Simulation summary

crystal	space group	system	theory	remark	result
trigonal CuPd2Mg6	P-3m1	-	PET-MAD-S 1.6 (machine-learned potential)	without LO-TO splitting	highest-frequency Γ mode without LO–TO splitting 319 cm⁻¹
tetragonal Cd2SeTe	P4/mmm	-	MS2	-	V/N 24.8 Å^3/atom
BaPtGe3	Fmm2	-	DFT (r2SCAN)	doubtful: the k-mesh, or the interpolation on it, may be too coarse	length of lattice vector a 6.485 angstrom; cell length b 6.523 angstrom
rhombohedral ScCsSeTe	R3m	-	DFT (r2SCAN)	-	V/N 32.6 Å^3/atom
stannite SnCdCu2S4	-	ε_[100] = +3.6%, uniaxial	PET-MAD-S 1.6 (machine-learned potential)	-	V/N 21.3 Å^3/atom
monoclinic ZrMgNa2Se4	P2/m	-	DSH	-	calculated electronic band gap 1.93 eV
Ti4GaC2P	P-6m2	-	DFT (PBEsol)	-	intrinsic resistivity at 300 K 24.2 uOhm cm
orthorhombic Al3ScN4	Amm2	-	hybrid DFT (HSE06)	-	calculated smallest valence-to-conduction band gap at the same k-point 4.387 eV
Sc2TeS	R3m	+1% biaxial strain in the (11-20) plane	PET-OMat-S (machine-learned potential)	without LO-TO splitting	highest-frequency Γ mode without LO–TO splitting 320 cm⁻¹
HfGa7	Fm-3m	-	DFT (r2SCAN)	-	V/N 17.4 Å^3/atom
tetragonal Sn5SSe2Te2	I4mm	-	r2SCAN+SOC	-	V/N 29.5 Å^3/atom
trigonal Y3AsTe2	P-3m1	(0001) in-plane biaxial strain of -0.75%	TM	-	electronic density of states near the Fermi level (within about 0.2 eV) 0.453 states/eV per atom; strain-induced change in total energy 0.877 meV per atom; mean in-plane stress (negative in compression) -0.679 GPa
Ti2Cu2Si2AsP	P4mm	-	PET-OMat-S (machine-learned potential)	-	heat of formation -0.52 eV per atom
Ni2Sn3	P63/mmc	-	MS2	-	V/N 18.2 Å^3/atom
thortveitite (Sc2Si2O7)	-	ε_[001] = +0.5%, uniaxial	MACE-MPA-0+D3(BJ) (machine-learned potential)	-	strain-induced change in total energy 0.148 meV per atom; applied uniaxial stress (σ > 0 for tension) 0.815 GPa
tetragonal Sc4InY3Te4	I4mm	-	r2SCAN+rVV10	doubtful: it includes the strain energy of another functional's geometry	energy of mixing ΔE_mix (reference states: YScTe and InScTe, both in space group P4/nmm) 58.45 meV per atom
tetragonal GaCuMg	I4mm	-	DFT (PBEsol)	-	bulk modulus 73 GPa
monoclinic Zn2Cd2Se3Te	Pm	shear strain of +4.5% between the [001] and [010] directions	hybrid DFT (HSE06)	-	lowest q = 0 optical phonon frequency ν_opt (minus sign if imaginary) 37.84 cm⁻¹
orthorhombic InNa3P2	Ibam	(001) in-plane biaxial strain of -2%	WC	-	strain-induced change in total energy 2.179 meV per atom; mean in-plane stress (negative in compression) -0.710 GPa
SrCa3Cl4Br4	Cm	-	DFT (PBEsol)	-	V/N 28.5 Å^3/atom
orthorhombic Al3CuRu2	Cmmm	-	PET-OMat-S (machine-learned potential)	-	V/N 13.4 Å^3/atom
tetragonal AlAg2BS4	I-4	-	DFT-LDA	-	hole effective mass (harmonic mean over directions) 0.859 m₀
PdIrGe	P63mc	-	PET-OMat-S (machine-learned potential)	-	arithmetic mean of the Voigt and Reuss shear moduli 46.56 GPa; Young's modulus (Voigt–Reuss–Hill average) 128.0 GPa; elastic stiffness coefficient c11 288.9 GPa; elastic stiffness coefficient c12 191.9 GPa; elastic stiffness coefficient c13 134.7 GPa; elastic stiffness coefficient c33 159.6 GPa
trigonal ZrSSe	P3m1	(0001) in-plane biaxial strain of +2%	HSE06+D3(BJ)	-	calculated smallest valence-to-conduction band gap at the same k-point 1.983 eV